GGA-PBE gives BaGa3Au2 (P-3m1) (remark: doubtful: it includes the strain energy of another functional's geometry) an energy of mixing ΔE_mix (reference states: BaGa5 and BaAu5, both in space group P6/mmm) of -123.6 meV/atom.